Formula; System; Theory; Remark; Result
wurtzite AlN; Ti substitutional on Al adjacent to a S substitutional on N, charge +1, spin 1/2, about Cs symmetry, nucleus: Al with 4 N at 1.86 to 1.94 Å, 2.76 Å from the atom with the most spin, mean of 2 alike; HSE06 hybrid DFT; the sign means little, as η is near 1; "²⁷Al quadrupolar coupling constant -4.71 MHz; EFG asymmetry parameter η 0.90"
α-Al2O3; Zn substitutional on Al adjacent to a C substitutional on O, charge 0, spin 1/2, about C1 symmetry, nucleus: Al with 6 O at 1.83 to 1.98 Å, 2.89 Å from the atom with the most spin; r²SCAN on HSE06 geometries; "this charge is never the stable one; the sign means little, as η is near 1"; ²⁷Al quadrupolar coupling constant 3.51 MHz